First-principles data

Task: estimate the ωB97X-D3(BJ) result for GeH₄ oxidative addition at the rhodium center of Rh(acac)(CO) yielding RhH(GeH₃)(acac)(CO) in the gas phase (acac: acetylacetonate).
Answer: reaction entropy at 298 K and 1 bar -142.6 J/(mol K) and zero-point contribution to the reaction enthalpy 7.6 kJ/mol

Task: estimate the RPBE on rescaled r2SCAN geometries result for C bound to the Al vacancy in Ti₂AlN in P6₃/mmc (C adjacent to 3 Ti and 2 Al) (remark: not checked against measurements; the lowest interstitial has a host atom off its site, which may take a high barrier to reach; in the undisturbed crystal it would dissolve less, bind to vacancies more strongly and perhaps move faster; a site further from the vacancy may bind it more).
Answer: binding energy of interstitial C to the vacancy (positive if they attract, without zero-point energy) -0.20 eV and binding energy of interstitial C to the vacancy (positive if they attract, with zero-point energy from r2SCAN) -0.15 eV

Task: estimate the r2SCAN on HSE06 geometries result for C(Si)–Cᵢ in 4H-carborundum in P6₃mc (4H polytype, charge -1, spin 1/2, on the quasi-cubic site of Si, about Cs symmetry, nucleus: C with 1 C at 1.54 Å and 3 Si at 1.88 to 1.99 Å, 1.54 Å from the atom with the most spin).
Answer: net spin on the atom (in its Voronoi cell) 0.016 electrons

Q: What does rev-vdW-DF2 give for an ordered monolayer of the alkyne C14H26 (R-C≡CH → RCC* + ½ H2, R = dodecyl) on bare NiAl(110) (4.33 molecules per nm², 1 per cell)?
A: The number of gauche bonds in the tails is 0 per cell, the mean number of bonds to the surface is 6 per molecule, the mean bond length from the molecule's C to the surface's Al is 2.05 Å and the mean bond length from the molecule's C to the surface's Ni is 2.10 Å.